Calculated properties

| compound | symmetry | system | measured | theory | result |
|---|---|---|---|---|---|
| monoclinic LaCO | C2/m | - | - | r2SCAN+rVV10 | total magnetic moment per atom 0.0 μ_B/atom |
| monoclinic Li2Ni3AlO6 | C2 | - | - | derived from displacements and Berry phases for the dielectric response (r2SCAN+U) | mean polar phonon frequency 314 cm^-1 |
| orthorhombic NaCd4O5 | Immm | - | - | r2SCAN+rVV10 | largest local moment 0.21 μ_B; spontaneous magnetization 0.09 T; unsigned degree of spin polarisation at EF 93 %; energy of the lowest non-ferromagnetic order relative to the ferromagnetic state 7 meV per magnetic atom |
| D022-TiGa3 | - | - | - | r2SCAN meta-GGA | transport spin polarization (negative if minority spins dominate) 0.00 %; minimum plasma frequency over all directions 4.49 eV; maximum directional plasma frequency ωp,max 4.98 eV; ρλ 14.3 10⁻¹⁶ Ω m²; best-axis resistivity scaling figure of merit ρ0 × λ 13.9 10⁻¹⁶ Ω m²; (ρλ)_max (worst axis) 15.1 10⁻¹⁶ Ω m² |
| monoclinic Ga3AlN4 | Pm | - | - | HSE06 hybrid DFT | highest zone-centre vibrational wavenumber from HSE06, excluding the LO shift 724 cm^-1; IR intensity of the strongest mode (HSE06) 2007 km/mol per formula unit; total IR intensity per unit volume (HSE06) 84.87 km/mol per Å³; HSE06 IR intensity ratio I_max/ΣI 27 %; strongest IR-active phonon frequency from the HSE06 hybrid functional 561 cm^-1 |
| Ba2YCu3O7 | Pmmm | - | linear thermal expansion coefficient = 11.5 10⁻⁶/K (ceramic, 323 to 723 K, sintered, oxygen content 7-δ), Grüneisen parameter = 1.67 (from expansion, compressibility, specific heat, density) | r2SCAN, quasi-harmonic to first order | average linear CTE at 300 K (r2SCAN) 14.4 ppm/K; mean αL (r²SCAN, 300–1000 K) 15.7 ppm/K; average Grüneisen parameter at 300 K (r2SCAN) 1.84; thermal pressure coefficient αK_T at 300 K calculated with r²SCAN 4.91 MPa/K |
| (010)-oriented orthorhombic CsYZnTe3 surface | Cmcm | - | - | r2SCAN meta-GGA | ionization energy 2.9 eV |
| cubic Ni7Ge | Fm-3m | - | - | r2SCAN meta-GGA | mean atomic volume 11 A^3/atom |
| orthorhombic silicon diselenide | Fdd2 | - | SiSe2 (phase not stated): band gap = 2.4 eV, density = 3.665 g/cm³ | HSE06+D3 | calculated lowest direct bandgap 3.28 eV; calculated band gap including spin-orbit coupling 3.14 eV; density ρ 3.93 g/cm³; energy relative to competing phases 23 meV per atom |
| BaCaBr4 | P2/c | - | - | full matrix elements in PBEsol, on HSE06's bands | μe from full e–ph matrix elements 38 cm2/V·s; mobility of holes computed using the full matrix elements 1 cm2/V·s |
| monoclinic HfTi4N | C2/c | - | - | DFT (PBEsol) | formation energy -0.7 eV atom⁻¹ |
| Ta2Ru | I4/mmm | (116) surface | - | DFT (PBEsol) | E_surf 2.9 J m-2 |